Simulation summary

Within r2SCAN+D3(BJ), monoclinic Sn$_{3}$Hf$_{2}$Se$_{10}$ (C2/m) is found to have a ΔH$_{f}$ of -0.84 eV per atom.
Within mBEEF, monoclinic YBi$_{2}$S$_{4}$Cl (C2/m) (external pressure of 1.5 GPa) is found to have a hole eff. mass (directional harmonic avg.) of 0.884 m_0.
Within PET-OMat-S (machine-learned potential), rhombohedral AlMo$_{4}$W$_{2}$Ti (R3m) (ε_[0001] = -1%, uniaxial) is found to have a mean atomic volume of 15.7 Å^3/atom.
Within PBEsol, tetragonal HgCdSe$_{2}$ (P4/mmm) (external pressure of 1 GPa) is found to have a mean atomic volume of 22.4 Å^3/atom.
Within mBJ, Sr2SbI (R-3m) is found to have a calculated lowest direct bandgap of 2.023 eV.
Within WC, orthorhombic GaAl$_{2}$P$_{2}$As (Imm2) is found to have a ΔH$_{f}$ of -0.50 eV per atom.
orthorhombic Pd$_{4}$Pt$_{2}$Cu$_{2}$Co (Imm2) was studied in PET-OMat-S (machine-learned potential), where its Hill-averaged shear modulus G$_{H}$ equals 61.12 GPa, its E$_{VRH}$ equals 164.0 GPa, its polycrystalline Poisson's ratio ν (Hill average) equals 0.342, its v$_{L}$ (polycrystal) equals 4.430 km/s, its isotropic aggregate V$_{S}$ equals 2.173 km/s and its Debye temperature Θ$_{D}$ from the average sound velocity equals 299.4 K.
cubic perovskite Rh$_{3}$ScB was studied in r2SCAN, where its calculated bandgap equals 0.00 eV.
orthorhombic Sc$_{4}$Te$_{3}$Se (Cmmm) (Imma-type order, 42% pairs of dissimilar atoms) was studied in r2SCAN, where its D$_{calc}$ equals 5.471 g/cm³, its mean distance to the closest neighbouring atom equals 2.791 Å, its a-axis lattice constant equals 8.210 Å, its unit cell dimension b equals 11.61 Å and its c lattice constant equals 4.087 Å.
Zr4N5 (I4/m) was studied in PBEsol, where its mean atomic volume equals 12.8 Å^3/atom.
monoclinic C$_{4}$H$_{6}$Te$_{4}$ (P2$_{1}$/c) was studied in HSE06+D3(BJ) (remark: doubtful: the cells may differ in a second way, such as a distortion that only some of them made, so their differences needn't come from the stated change), where its calculated bandgap equals 0.00 eV.
TiGeO4 (I-4) (on the lattice of SiGeO4) was studied in r2SCAN, where its second-order elastic constant C$_{33}$ equals 34.33 GPa, its second-order elastic constant C$_{44}$ equals 4.99 GPa, its polycrystalline Poisson's ratio ν (Hill average) equals 0.374, its v$_{L}$ (polycrystal) equals 3.238 km/s, its isotropic aggregate V$_{S}$ equals 1.454 km/s and its Debye temperature Θ$_{D}$ from the average sound velocity equals 196.5 K.
Within r2SCAN, tetragonal NaCs$_{2}$SbO$_{4}$ (I-4) (external pressure of 2 GPa) is found to have a mean atomic volume of 20.5 Å^3/atom.
tetragonal Ca$_{2}$KCsP$_{2}$ (P4mm) was studied in PBEsol, where its index of refraction at 193 nm equals 1.265, its extinction coefficient k at 193 nm equals 1.060 and its static refractive index n(0) averaged over directions equals 2.416.
InAu2Sb (P21/m) (P21/m order with 40% unlike pairs) was studied in r2SCAN, where its calculated bandgap equals 0.00 eV.
Within HSE06+D3, LuScH2Br4 (P-6) is found to have an energy relative to the P-6m2 ordering of -2.517 meV/atom.